Simulation summary

| Compound | Symmetry | Case | Method | Remark | Result |
|---|---|---|---|---|---|
| BeSe (beryllium selenide) | F4̄3m | (110)-oriented surface, Se site 1.94 Å under the highest surface atom, optimized 1×1 slab, 18.3 Å thick, cut between layers with spacing d = 1.83 Å, Be + Se termination at both top and bottom | r2SCAN | - | outward displacement from the bulk site 0.00 Å; lateral displacement from the bulk site 0.01 Å; Bader charge -1.64 e; shortest Se-Be distance 2.165 Å |
| TS2 for Ge–Si cleavage in Ge(OH)F₂-SiH₃ (SiGe cluster model) by F⁻ in water | - | 3 further explicit waters, etchant at 1 mol/L, associative path; at this point: Ge-O forms, Ge-Si breaks and H transfer | ωB97M-V/SMD//B3LYP-D4 | - | Ge-Si Wiberg bond order (bond to the leaving group) 0.12; intrinsic atomic orbital charge on the central Ge 1.83 e; intrinsic atomic orbital charge on the leaving Si -0.17 e; Ge-O Wiberg bond order (forming bond) 0.52 |
| an O vacancy near the interface of amorphous La2O3 on amorphous HfO2 | - | 0.5 Å into the amorphous HfO2 from interface 1, total charge 0, reaction: the O vacancy + H2 → 2 H on its cations | r2SCAN+rVV10 | one path at one site in one model; may include a change elsewhere in the stack; a lower spin state wasn't relaxed; not checked against measurements | reverse barrier 3.39 eV |
| amorphous In-Zn oxide (In:Zn = 1:2) | - | Zn atom (neighbours O at 1.99, 2.00 and 2.00 Å; H at 1.74 Å; nearest metal Zn at 2.91 Å; 1.74 Å from the defect) at an O vacancy holding one H (charge +1; as H on metal; the missing O was bonded to 2 In and 2 Zn; nearest metals Zn at 1.9 Å, In at 2.1 Å, In at 2.2 Å, Zn at 2.7 Å and Zn at 3.4 Å) | r2SCAN ΔSCF | not checked against measurements; a learned potential made the glass; includes a lasting rearrangement of the glass; without the cell's charged background, about 0.2 eV higher per unit of positive charge | core-level Zn 2p binding-energy shift (relative to its element's mean in the defect-free film) 0.21 eV |
| amorphous In-Zn oxide (In:Zn = 1:5) | - | O atom (bonded to 1 In and 3 Zn; 3.91 Å from the defect) at an O vacancy (charge 0; the missing O was bonded to 2 In and 2 Zn; nearest metals In at 1.7 Å, Zn at 1.9 Å, Zn at 2.1 Å, In at 2.9 Å and Zn at 3.2 Å) | LAK on r2SCAN geometries | such values missed their lab check; a learned potential made the glass; it may ionize in a larger cell | quadrupole coupling C_Q of ¹⁷O 1.45 MHz |
| Al(CH₃)₂ on Al/Ni-terminated NiAl(110) in the presence of preadsorbed CH₃ (7.5 × 10¹⁴ cm⁻²) | - | slab area 0.94 × 10⁻¹⁴ cm² per cell | rev-vdW-DF2 | the layer rearranges into a higher form than its reference, and a lower one may exist; an adsorbed state may be short-lived; the layer has a lower arrangement that the search missed | shortest bond from adsorbate Al to surface Ni 2.37 Å; shortest bond from adsorbate Al to surface Al 3.12 Å; longest Al-C bond length within the adsorbate 2.00 Å; longest C-H bond length within the adsorbate 1.11 Å |
| a-InGaZnO (In:Ga:Zn = 1:3:6) | - | O atom (bonded to 1 In, 1 Ga and 2 Zn; to 1 Ga and 2 Zn without the defect; 3.28 Å from the defect) at an O vacancy with one H 2.5 Å away (charge -1; as H on metal; the missing O was bonded to 1 Ga and 2 Zn; the metals nearest to the vacant site are Zn at 1.3 Å, Ga at 1.7 Å, Ga at 2.8 Å, Zn at 2.9 Å and Zn at 3.4 Å) | HSE06 on r2SCAN geometries | such values missed their lab check; a learned potential made the glass; metals trap two of the electrons, and in HSE06 such forms are almost never as stable as charge +1 | quadrupole coupling C_Q of ¹⁷O 2.01 MHz |
| 4H-silicon carbide | P6₃mc | Al_Si–O_C center, 4H polytype, charge 0, spin 1/2, on the hexagonal site of C and the quasi-cubic site of Si, about C1 symmetry, nucleus: Si with 4 C at 1.87 to 1.89 Å, 2.9 Å from the atom with the most spin, the 3rd highest in isotropic coupling's size of 3 such | PBEsol on HSE06 geometries | the isotropic part lacks core polarization | isotropic ²⁹Si hyperfine coupling a -23.3 MHz; axial ²⁹Si hyperfine coupling b (A∥ = a + 2b) -1.74 MHz |
| hexagonal boron nitride | - | point defect Mg_B, at the measured lattice, charge +1, spin 1, about C3v symmetry, nucleus: Mg with 4 N at 1.99 to 2.11 Å, part of the defect, 1.99 Å from the atom with the most spin | HSE06 | - | quadrupole coupling eQVzz/h of ²⁵Mg -12.1 MHz; field-gradient asymmetry η 0.00; net spin on the atom (in its Voronoi cell) -0.003 electrons; net s spin on the atom (in its PAW sphere) -0.006 electrons; net p spin on the atom (in its PAW sphere) -0.001 electrons; net d spin on the atom (in its PAW sphere) 0.006 electrons |
| hydroxylated (1̄11) facet of m-HfO₂ bearing 2.3 terminal and 2.3 bridging OH groups plus 2.3 adsorbed H₂O per nm² | - | Si atom (in C4H13N2Si; bonded to H and 2 N, and to O of the surface) of the adsorbed product of the step O-H* + SiH(NMe2)3 → O-SiH(NMe2)2* + HNMe2, surface concentration Γ = 0.76 nm⁻² | HSE06 ΔSCF on r2SCAN+rVV10 geometries | its lab check passed, but had no case like this; the product may have lower forms | core-level Si 2p3/2 binding energy (from the vacuum level of the adsorbate-free surface, calibrated to one measured line) 106.03 eV |
| unsupported 6-cation-layer Hf₀.₅Zr₀.₅O₂ (100) slab cleaved from the antipolar Pbca phase | - | indexing cell: 10.0 × 5.2 × 5.1 Å, cation order: alternating Hf/Zr planes, HF coverage: 1 per 27 Å² cell on each face | LDA on r2SCAN+rVV10 geometries | not checked against measurements; sensitive to the arrangement of H | magnitude of the difference between its faces' vacuum levels 0.02 eV |
| pristine AlN(101̄0) | - | Co atom (bonded to 7 C, and to Al of the surface) of intact adsorbed CoCp(CO)2, surface concentration Γ = 1.08 nm⁻² | r2SCAN ΔSCF on r2SCAN+rVV10 geometries | its lab check passed, but had no case like this; its calibration, in a metal, may not carry over; less sure for a transition metal in a compound | core-level Co 2p3/2 binding energy (from the vacuum level of the adsorbate-free surface, calibrated to one measured line) 785.62 eV |
| monoclinic gallium oxide | - | point defect Rh_Ga, charge +2, spin 1, on the Ga site with 6 O at a mean 2.00 Å, about Cs symmetry, nucleus: O with 1 Rh at 1.91 Å and 2 Ga at 1.91 Å, 1.91 Å from the atom with the most spin | HSE06 | - | principal ¹⁷O hyperfine value (smallest in size) -1.09 MHz; principal ¹⁷O hyperfine value (middle in size) 5.47 MHz; principal ¹⁷O hyperfine value (largest in size) -37.3 MHz; core-polarization part of the isotropic ¹⁷O hyperfine coupling 13.5 MHz |
| InGaZnO₄ with an amorphous structure | - | Ga atom (bonded to 4 O; 2.34 Å from the defect) at interstitial H (charge +1; as a hydroxyl; nearest metals Ga at 2.3 Å, In at 2.5 Å, Zn at 2.5 Å, In at 2.8 Å and In at 3.4 Å) | LAK on r2SCAN geometries | such values missed their lab check; a learned potential made the glass; includes a lasting rearrangement of the glass | quadrupole coupling C_Q of ⁷¹Ga 14.1 MHz |
| Ir(CH₂CHCH₂)(CO)₃(ads) → Ir(CH₂CHCH)(CO)₃(ads) + H(ads) on the Ir(100) surface | - | - | RPBE//rev-vdW-DF2 | it probably has a faster way to split | activation barrier from the adsorbed reactant 0.63 eV; energy of the transition state relative to the gas-phase reactant -2.36 eV |
| zinc-blende gallium phosphide | - | point defect Gaᵢ, overall spin moment 1 μB when the defect charge is +2, 0 μB when it is +1, metastable arrangement when it is +1 | HISS | such values missed their lab check | vertical emission energy if radiative (electron capture at charge +2) 1.58 eV; vertical photoionization energy (electron release from charge +1) 1.84 eV; vertical emission energy if radiative (hole capture at charge +1) 0.70 eV; vertical photoionization energy (hole release from charge +2) 0.96 eV |
| Si₂H₆(ads) → SiH₃SiH₂(ads) + H(ads) on acetylacetonate-covered Ru(0001) (2.5 ligands/nm²) | - | 1.59 nm² cell, acac: acetylacetonate | harmonic transition-state theory on rev-vdW-DF2 | this method missed its lab check on clean surfaces' barriers; any barrier to entering the layer is left out | log10 of the reaction probability per collision from the gas (300 °C, if the layer doesn't block it) 0.0 |
| a 2-atom Mg cluster on Ta(110) | - | lowest form found, unreacted with the surface | PBEsol | the same calculation in r2SCAN+rVV10 missed its lab check | binding energy per atom against isolated adatoms (positive if bound) -0.01 eV; energy to detach one atom as an isolated adatom -0.03 eV; energy per atom relative to the bulk metal -0.42 eV; binding energy per atom against free atoms (positive if bound) 2.14 eV |
| the gas-phase reaction Ge(Me-amd)2 → Ge(Me-amd) + Me-amd | - | Me-amd: N,N'-dimethylacetamidinato | a collision-limit estimate on CCSD(T)//PBE0-D3(BJ) | not checked against measurements; the program warned about an electronic state | log10 of an upper bound on the high-pressure rate constant in s⁻¹ (200 °C) -12.6; log10 of an upper bound on the high-pressure rate constant in s⁻¹ (300 °C) -6.8; log10 of an upper bound on the high-pressure rate constant in s⁻¹ (400 °C) -2.7 |
| In-Zn-O in the amorphous phase (In:Zn at. ratio 2:1) | - | In atom (bonded to 6 O; to 4 O without the defect; 3.90 Å from the defect) at an O vacancy (charge +2; the missing O was bonded to 3 In; nearest metals In at 2.0 Å, In at 2.5 Å, In at 3.4 Å, In at 3.5 Å and In at 3.7 Å) | HSE06 on r2SCAN geometries | such values missed their lab check, which had only other elements; a learned potential made the glass | quadrupole coupling C_Q of ¹¹⁵In 267 MHz |
| Ag dissolved interstitially in low-k organosilicate glass (SiCOH) with two CH3 groups for every three Si | - | net charge 0, mean of per-cell minimum-energy sites | r2SCAN+rVV10 on r2SCAN geometries | not checked against measurements; the glass is a bond-switching model | solution energy (against bulk Ag) 2.67 eV; solution energy (against a free Ag atom) -0.50 eV |
| fluorinated wurtzite ZnO(10-10), with 11.9 F per nm² | - | ligand transfer F* + SnCl2 → Cl* + SnFCl, which hands Cl to a top Zn atom (originally bonded to 4 F and 1 O), 1.34 nm² cell | rev-vdW-DF2//r2SCAN+rVV10 | not checked against measurements; the surface is metastable, as it has a lower form | energy of the most strongly bound state found (relative to the separated reactants) -1.68 eV; reaction energy (from the most strongly bound state found to the separated products) 1.36 eV |
| normal near-interface Hf-O bond in the o-Hf₀.₅Zr₀.₅O₂(100) on a-SiO₂ system | - | 0.2 Å into the orthorhombic Hf0.5Zr0.5O2 from interface 1, total charge 0, reaction: among the atoms of Hf-O + HF, a step that breaks Zr-O, Hf-O, Hf-O, Hf-O, Si-O and F-H and forms Zr-O, Hf-O, Hf-O, Si-F and O-H | r2SCAN + transition-state theory with a kT/h prefactor | one path at one site in one model; a more direct path may be much lower; an end point may not be fully relaxed; the path dips below its end; not checked against measurements | log10 of the zero-point-corrected reverse rate per second (at 125 °C) -5.5; log10 of the zero-point-corrected reverse rate per second (at 400 °C) 2.2 |
| Si(100)-(2×1) with the dangling bond of every dimer atom saturated by one H | - | Cl atom (in Cl4HMo; bonded to Mo; 5.1 Å above the adsorbate-free surface's top heavy atom) of reacted MoOCl4 (split into Cl4Mo (on H) and O (on Si)), surface concentration Γ = 0.85 nm⁻² | PBEsol ΔSCF on r2SCAN+rVV10 geometries | not checked against measurements; other products may be lower; less sure, as electrons probably drifted into a level that the hole pulls down | core-level Cl 2p3/2 binding-energy shift (relative to Cl bonded to Mo in gaseous MoOCl4) -2.55 eV |
| TiSi | Pnma | Cd migration by the vacancy mechanism, on Si's site, paired with a vacancy of Si, axes b < c < a | optB86b-vdW on r2SCAN geometries | the same calculation in r2SCAN missed its lab check; an upper bound | activation energy of diffusion at a fixed vacancy concentration 2.84 eV |
| molybdenum impurity at the Σ5 (210)[001] symmetric tilt boundary in fcc copper | - | replacing Cu, 3.5 solute atoms per nm² | r2SCAN + Landauer transport | this method missed its lab check on pure metals' clean boundaries; what a magnetic solute adds depends strongly on the functional; the functionals differ on the solute's moment; may not be converged | specific resistance of one spin channel alone (spin up) 1.49 fΩ m²; specific resistance of one spin channel alone (spin down) 1.46 fΩ m² |
| bare Co(0001) substrate | - | ordered monolayer of the phosphonic acid C11H26NO3P (R-PO(OH)2 → RPO3H* + ½ H2, R = 11-aminoundecyl) | optB88-vdW on rev-vdW-DF2 geometries | not checked against measurements; a small difference, which magnifies errors | reaction energy per added molecule (on going from 3.17 to 3.81 per nm², negative if favourable) -2.8 eV; reaction energy per added molecule (on going from 3.81 to 4.76 per nm², negative if favourable) -3.5 eV |
| surface-fluorinated rutile-type SnO₂(110) with an areal F density of 9.3 nm⁻² | - | reaction SnBr* + 3 F* → Sn vacancy + SnF3Br(g) at a top Sn atom (originally bonded to 5 O and 1 F), periodic surface cell, 1.29 nm² in area | RPBE//r2SCAN+rVV10 | not checked against measurements; sensitive to the slab's thickness | desorption energy of the etch product 2.27 eV |
| a-InGaZnO (In:Ga:Zn = 3:2:1) | - | O atom (bonded to 2 In and 1 Ga at 1.83 to 2.13 Å), quenched sample no. 7, free of defects | r2SCAN with semicore states | such values missed their lab check; a learned potential made the glass | quadrupole coupling C_Q of ¹⁷O 5.20 MHz |
| Pt(111)/wz-Al₀.₆₇Sc₀.₃₃N(0001)/Pt(111) heterostructure under short-circuit conditions | - | 8 cation planes thick, ordered alloy with zigzag chains of the rarer cation, fcc Pt strained to fit the film, single domain, with 1/3 O added for each outermost cation at its top interface, polarized toward the top interface, planes counted from the interface that the polarization points away from | r2SCAN+rVV10 | not checked against measurements; an interface reacted | mean cation Bader charge in cation plane 1 2.23 e; mean cation Bader charge in cation plane 2 2.23 e; mean cation Bader charge in cation plane 3 2.23 e; mean cation Bader charge in cation plane 4 2.23 e; mean cation Bader charge in cation plane 5 2.23 e; mean cation Bader charge in cation plane 6 2.23 e |
| zinc-blende gallium arsenide | F4̄3m | N_As–S_As center, charge +1, atom: S with 4 Ga at 2.46 to 2.62 Å, part of the defect | r2SCAN ΔSCF | such values missed their lab check, which had only other elements; one k-point can split like atoms by about 0.3 eV | core-level S 2p binding-energy shift (relative to S on As's site at charge +1) -0.12 eV; initial-state part of the S 2p shift (relative to S on As's site at charge +1) -0.10 eV; final-state (screening) part of the S 2p shift (relative to S on As's site at charge +1) -0.02 eV |
| GB diffusion of Ar in the Σ5 (310)[001] symmetric tilt GB of fcc Rh | - | - | PBEsol | the same calculation in r2SCAN missed its lab check | segregation energy from its most stable site in bulk Rh (negative if bound) -2.00 eV |